Computed values

orthorhombic AlMnSc in Imma, orthorhombic, neutral Sc-on-Mn antisite defect, 36-atom cell, from the pure elements | HSE06 hybrid DFT (remark: doubtful: it includes the strain energy of another functional's geometry) | formation energy -16.28 eV
Ca5Ga2Al in Fmmm, neutral He interstitial, 32-atom cell, from the pure elements | HSE06 hybrid DFT (remark: doubtful: it includes the strain energy of another functional's geometry) | formation energy 0.59 eV
tetragonal NbTa2TiC4 in P4/mmm, tetragonal, neutral Nb-on-Ti antisite defect, 32-atom cell, from the pure elements | MACE-MPA-0 (machine-learned potential) | formation energy 0.89 eV
tetragonal Ni3GeSe4 in I-42m, tetragonal, neutral missing Ni atom (site 2 of 2), 32-atom cell, from the pure elements | DFT-LDA (remark: doubtful: it includes the strain energy of another functional's geometry) | formation energy 0.55 eV
monoclinic Pt3SnSe8 in P2/m, monoclinic, neutral Se-on-Pt antisite defect (site 3 of 3), 24-atom cell, from the pure elements | r2SCAN+rVV10 | formation energy 1.93 eV
hexagonal Zr5Sb3P in P6_3/mcm, hexagonal, neutral Sb-on-Zr antisite defect (17-fold site), 36-atom cell, from the pure elements | DFT (PBEsol) | formation energy 3.63 eV
trigonal Cs3H2F in P-3m1, trigonal, neutral Li in an interstitial position, 24-atom cell, from the pure elements | PET-OMat-S (machine-learned potential) | formation energy 0.55 eV
trigonal VInBaF6 in P3m1, trigonal, neutral native Ba interstitial, 27-atom cell, from the pure elements | HSE06 hybrid DFT (remark: doubtful: it includes the strain energy of another functional's geometry) | formation energy -0.64 eV
W3MoS7Se in Pm, neutral Se interstitial, 24-atom cell, from the pure elements | DFT (PBEsol) (remark: doubtful: it includes the strain energy of another functional's geometry) | formation energy 2.62 eV
NbMo2Se4Te2, neutral Te-on-Se antisite (next to 2 Mo and 1 Nb) in a sheet, 27-atom cell, from the pure elements | r2SCAN meta-GGA | formation energy 0.63 eV
Au12AgZn3 in P4/mmm, neutral Au interstitial, 32-atom cell, from the pure elements | HSE06 hybrid DFT (remark: doubtful: it includes the strain energy of another functional's geometry) | formation energy 3.05 eV
triclinic In2ZnSSe3 in P1, triclinic, neutral Se-on-S antisite defect, 35-atom cell, from the pure elements | r2SCAN meta-GGA | formation energy 0.14 eV
cubic PbScBa2O6 in Fm-3m, cubic, neutral C in an interstitial position, 30-atom cell, from the pure elements | r2SCAN+rVV10 | formation energy -2.94 eV
trigonal In3Cu2 in P-3m1, trigonal, neutral missing Cu atom, 30-atom cell, In-rich | r2SCAN meta-GGA | formation energy -0.24 eV
hexagonal Ni2Rh3Hf3B in P-62m, hexagonal, neutral Rh-on-Hf antisite defect, 27-atom cell, from the pure elements | r2SCAN meta-GGA | formation energy 1.65 eV
tetragonal PdRh4Sr2Sb3 in P-4m2, tetragonal, neutral missing Rh atom (site 3 of 3), 30-atom cell, from the pure elements | r2SCAN meta-GGA | formation energy 0.03 eV